r²SCAN run on LaCo5P3 [Cmcm] finished: calculated energy gap = 0.00 eV
HSE06 run on La3CuGeSe7 [#173] finished: E_form = -1.62 eV atom⁻¹
RPBE run on Zr5AlSn3 [#193], (10-10) surface plane finished: H adsorption energy (RPBE) = -0.90 eV
band alignment in G0W0 (on r2SCAN's bands) run on Pb3(BO3)2 [#12], (001) surface plane finished: ionization energy (G0W0) = 6.43 eV, G0W0 electron affinity = 2.06 eV, G0W0 hole injection barrier from silicon at the most stable surface = 0.49 eV, lowest carrier injection barrier from silicon in single-shot GW = 0.49 eV, G0W0 electron injection barrier from Si at the most stable facet = 2.56 eV
r2SCAN0 run on Ba24Sr7ZnO32 [#160] finished: volumetric mass density = 5.78 g/cm3, energy relative to the most stable decomposition products = 51 meV/atom
r²SCAN run on Ca2SnGe2 [#127] finished: volumetric mass density = 4.66 g/cm3, energy relative to the most stable decomposition products = 19 meV/atom, energy of cohesion = 3.65 eV atom⁻¹, DOS at EF = 0.39 per eV per atom
r2SCAN+rVV10 run on Au finished: K0 = 167 GPa; vs measured: bulk modulus 173 GPa (fcc)
r2SCANh run on Cu9Al27As18TeSe17 [#25] finished: total magnetic moment per atom = 0.00 μ_B/atom
RPBE run on MnFeGa [Pnma], (210) surface finished: H adsorption energy (RPBE) = -0.62 eV, ΔE_OH* (RPBE) = -0.43 eV, E_ads(H) − E_ads(OH) (RPBE) = -0.19 eV
PBEsol run on tetragonal Ta [#136] finished: K0 = 207 GPa; vs measured: Ta (bcc, Im-3m): bulk modulus 200 GPa
optB86b-vdW run on PbGeSe2 [#26] finished: total magnetic moment per atom = 0.00 μ_B/atom
HSE06 run on Ba6Mo3TeO18 [#146] finished: calculated E_gap with SO coupling = 4.40 eV, volumetric mass density = 6.05 g/cm3, energy relative to the most stable decomposition products = 53 meV/atom
G₀W₀@r2SCAN (with r2SCAN's spin-orbit coupling added) run on ZrSnO4 [#13] finished: smallest direct bandgap in single-shot GW (G₀W₀) with spin–orbit effects = 5.88 eV, calculated G0W0+SOC direct–fundamental gap difference = 0.11 eV
r²SCAN run on Ba8HfZr7O24 [I4/mmm] finished: E_form = -3.60 eV atom⁻¹
the study of doping limits (r2SCAN, against HSE06's band edges) run on KGeON [Pca21] finished: upper limit of the Fermi level under n-type doping, measured down from the CBM = 0.18 eV, p-type pinning level E_pin − E_VBM = 1.27 eV
PBEsol run on Cu15Te8 [#156] finished: volumetric mass density = 7.83 g/cm3, energy relative to the most stable decomposition products = 14 meV/atom, DOS at EF = 0.22 per eV per atom
r²SCAN run on HfPd2 [I4/mmm] (remark: metallic, and in good metals electrons carry most of the heat) finished: Debye velocity vD = 2.06 km s⁻¹, maximum speed of sound in any direction = 4.78 km s⁻¹, min. single-crystal sound speed (all directions) = 0.77 km s⁻¹, characteristic acoustic impedance of the polycrystalline material = 54.7 MRayl, minimum lattice thermal conductivity at 300 K (Cahill model) = 0.63 W/(m·K)
r²SCAN run on NdNiSb [#216], (100) surface plane, non-spin-polarized finished: surface energy = 1.10 J/m²
optB86b-vdW run on GeAs4Te7 [#164] finished: E_form = -0.02 eV atom⁻¹
r2SCAN+rVV10 run on Mg4NiRh [#180], (10-13) surface plane, non-spin-polarized finished: surface energy = 1.41 J/m²
r2SCAN+rVV10 run on TaSeS [#156] finished: rigidity modulus = 32 GPa, tensile modulus = 79 GPa
HSE06 run on CaPbTe2 [P4/mmm] finished: calculated minimum direct band gap = 1.40 eV, calculated E_gap with SO coupling = 0.36 eV
r²SCAN run on Li2MnSi4O10 [#2] finished: highest magnetic moment on any atom = 4.11 Bohr magnetons, spontaneous magnetization = 0.00 T, E(lowest non-FM order) − E(FM) = -6 meV per magnetic atom
r²SCAN run on YAsTe [#62], non-spin-polarized finished: calculated minimum direct band gap = 0.37 eV